Calculated properties

1. α-cristobalite SiO₂(101) surface with 4.9 single silanol groups per nm², loss peak (mostly the O-H stretch of OH bonded to Si) in the infrared difference spectrum (after less before, reacting groups only, field normal to the surface, 20 cm-1 line width) of the step O-SiMe3* + SiH2Cl2 → O-SiH2Cl* + SiMe3Cl (earlier: SiMe3(NMe2) binds at O-H and loses NMe2 as HNMe2), 1.6 nm² cell: r2SCAN+rVV10 (remark: not checked against measurements; the product may have lower forms) decrease in IR intensity per cell (single-line equivalent, matched by peak height) 29 km/mol